When the 14 non-hydroxyl O atoms (those within 4 Å of the defect) at interstitial H (charge -1; as a hydroxyl; nearest metals Ga at 2.2 Å, Ga at 2.3 Å, Ga at 2.6 Å, Zn at 2.7 Å and Ga at 2.8 Å) in InGaZnO₄ (amorphous, quench rate = 270 K/ps) is calculated with r²SCAN (remark: not checked against measurements; a learned potential made the glass; metals trap two of the electrons, and in HSE06 such forms are almost never as stable as charge +1; includes a lasting rearrangement of the glass; without the cell's charged background, about 0.2 eV higher per unit of positive charge), the mean O 1s binding energy shift in the initial-state approximation, relative to the same atoms without the defect is 0.21 eV.